First-principles data

## amorphous InGaZnO4 (cooled at 270 K/ps), Ga atom (bonded to 4 O; 3.87 Å from the defect) at an O vacancy holding one H (charge +1; as H on metal; the missing O was bonded to 1 In and 2 Ga; nearest metals Ga at 1.8 Å, Ga at 2.0 Å, In at 2.5 Å, In at 3.2 Å and Zn at 3.2 Å)
DFT-r2SCAN results
remark: not checked against measurements; a learned potential made the glass; includes a lasting rearrangement of the glass; without the cell's charged background, about 0.2 eV higher per unit of positive charge; with the core hole its sign may differ
Ga 1s binding energy shift without final-state effects, relative to the Ga average in the defect-free film: 0.23 eV
Ga 1s binding energy shift in the initial-state approximation, relative to the same atom without the defect: -0.17 eV

## p-OSG (SiCOH) with 2 CH3 per 3 Si (cell composition Si<sub>27</sub>C<sub>18</sub>O<sub>45</sub>H<sub>54</sub>), reaction Si-CH3 + H2 → Si-H + CH4 of one molecule with one Si-CH3 bond, one typical bond, r = 1.83 Å, θ(Si–C–X) = 110°/110°/112°, nearest neighbors of attacked Si: 3 O and 1 C, of leaving C: 3 H and 1 Si
r2SCAN+rVV10 results
remark: this method missed its lab check on reaction energies; the glass is a bond-switching model
reaction Gibbs energy including by-product desorption to the gas phase at 25 °C and 1 bar of each gas: 0.04 eV
reaction Gibbs energy including by-product desorption to the gas phase at 400 °C and 1 bar of each gas: 0.00 eV
reaction Gibbs energy including by-product desorption to the gas phase at 900 °C and 1 bar of each gas: 0.02 eV

## WO<sub>2</sub>Cl<sub>2</sub>* + Zn* → WO<sub>2</sub>Cl* + ZnCl* step on the (110) surface of W
harmonic transition-state theory on RPBE//rev-vdW-DF2 results
remark: only an estimate, as no saddle converged
log10 of the reverse rate constant in s⁻¹ at 300 °C, per site at unit coverages: 7.9

## solid Zn2(C8H18NO)2(Et)2 (C8H18NO has SMILES CC(CC(C)(C)[O-])N(C)C), 1 formula unit per primitive cell of the P-1 molecular crystal
rev-vdW-DF2 results
density: 1.325 g/cm^3
lowest optical phonon frequency at Γ: 33 1/cm

## α-cristobalite SiO2(101) with 4.9 single silanols per nm², C atom (bonded to 2 H, C and Al; one of 3 alike) of intact adsorbed AlEt3, coverage 0.61 per nm²
PBEsol ΔSCF on r2SCAN+rVV10 geometries results
remark: its lab check passed, but had no case like this
C 1s binding energy (referenced to the vacuum level of the adsorbate-free surface, calibrated to one measured line): 288.57 eV

## 2D Ga<sub>2</sub>S<sub>3</sub> monolayer of the α-In<sub>2</sub>Se<sub>3</sub> structure type, biaxial strain: +2%, starting geometry for relaxation: polar, metal coordination: 4 (bottom), 6 (top)
DFT (LDA) results
remark: not checked against measurements
vacuum-aligned VBM (upper-side vacuum): -7.058 eV
conduction band edge with respect to the vacuum level above the slab: -5.493 eV

## gaseous Mn(EtCp)2, name: bis(ethylcyclopentadienyl)manganese
binary-encounter-Bethe (BEB) theory on Hartree-Fock orbitals with an ωB97M-V threshold results
remark: not checked against measurements; its ionization threshold is unsure; Hartree-Fock's electronic state may differ from DFT's; a ground state's spin is unsure
maximum total electron-impact ionization cross section: 35.6 Å²
position of the maximum in the electron ionisation cross-section: 76 eV

## wurtzite-phase Al<sub>0.67</sub>Sc<sub>0.33</sub>N(0001) layer between two iridium (111) contacts held at the same potential, 8 cation planes thick, ordered alloy with zigzag chains of the rarer cation, fcc Ir strained to fit the film, abrupt single-domain model, at the interface that the polarization points away from
r2SCAN+rVV10 results
remark: not checked against measurements
density of atomic contacts across the interface between film-side Al and electrode-side Ir: 14.5 per nm²
shortest distance from a film aluminum atom to an electrode iridium atom: 2.83 Å
average contact length d<sub>avg</sub> from aluminum in the film to iridium in the electrode: 2.97 Å

## wurtzite GaN [P63mc], Sb on N's site, in its lowest form at each charge
DFT-HSE06 results
remark: not checked against measurements
lowest principal value of the force dipole tensor at defect charge q = 0 (positive when it dilates the crystal): 29.7 eV
P<sub>2</sub> (q = 0), elastic dipole tensor eigenvalue with P<sub>1</sub> ≤ P<sub>2</sub> ≤ P<sub>3</sub> (positive for expansion): 29.7 eV
highest principal component of the elastic dipole tensor, P<sub>max</sub> (charge state 0, positive for expansion of the host): 30.8 eV

## 4H-SiC [P63mc], Zr on C's site, 4H polytype, quasi-cubic (k) C site, charge +1, 1 unpaired electron, Zr relaxed off the site, no free-carrier scattering, 1e20 defects/cm³, averaged over directions
PBEsol (partly with r2SCAN force constants) + T-matrix and Boltzmann transport results
remark: the same calculation in r2SCAN missed its lab check on dopants that give free carriers; the defect's scattering is probably a little low; leaves out scattering by the defect's spin or reorientation; from a small supercell, whose images affect the defect strongly
phononic thermal conductivity k<sub>ph</sub> at 200 K: 197 W m⁻¹ K⁻¹
phononic thermal conductivity k<sub>ph</sub> at 400 K: 92.4 W m⁻¹ K⁻¹
phononic thermal conductivity k<sub>ph</sub> at 600 K: 65.8 W m⁻¹ K⁻¹

## the gas-phase dissociative ionization e⁻ + GeCl2(NCMe) → GeCl(NCMe)⁺ + Cl + 2 e⁻, NCMe: acetonitrile
CCSD(T)//ωB97X-D3(BJ) results
remark: not checked against measurements
thermodynamic energy threshold E<sub>thr</sub> at 0 K: 10.06 eV

## cubic ZnSe (zinc selenide) [F-43m, no. 216], mercury replacing zinc at the intrinsic stacking fault on the (111) plane, charge state 0
DFT-r2SCAN results
net atomic charge of Hg from Bader analysis, site nearest the fault plane: 0.43 e
nearest-neighbour distance of Hg at the site closest to the fault plane: 2.626 Å
QTAIM charge of Hg at a site remote from the fault: 0.42 e
d<sub>NN</sub>(Hg) far from the fault: 2.631 Å
defect relaxation volume away from the fault, in the bulk-like region: 11.9 Å^3